Calculated properties

CaLa2PtGe2 (Cmcm), (010) surface | r²SCAN | surface energy 0.62 J/m²
WOSe2 (Cmme, no. 67), (201)-oriented surface | r2SCAN+rVV10 (remark: perhaps lowered by a distortion) | surface energy 0.39 J/m²
Au3Cd (I4/mmm, no. 139), (114)-oriented surface | GGA-PBE | surface energy 0.67 J/m²
LiSnS2 (P-3m1, no. 164), (0001)-oriented surface | r2SCAN+rVV10 | surface energy 0.36 J/m²
Hf9Pb4C6 (P-3m1, no. 164), (0001)-oriented surface | r2SCAN+rVV10 | surface energy 0.30 J/m²
SrAgBi (P6_3/mmc, no. 194), (10-12)-oriented surface | r2SCAN+rVV10 | surface energy 0.72 J/m²
Ba2RhTaO6 (Fm-3m), (111) surface | r²SCAN | surface energy 1.56 J/m²
La3Sb (Pm-3m, no. 221), (100)-oriented surface | GGA-PBE | surface energy 0.73 J/m²
Rb2Cd2O3 (C2/m, no. 12), (001)-oriented surface | r2SCAN+rVV10 | surface energy 0.50 J/m²
AuVS2 (P-6m2, no. 187), (10-11)-oriented surface | GGA-PBE | surface energy 1.02 J/m²
Ce(NH2)N (P2_1, no. 4), (001)-oriented surface | r2SCAN+rVV10 | surface energy 0.68 J/m²
LaPt4In (F-43m), (100) surface | GGA-PBE | surface energy 1.11 J/m²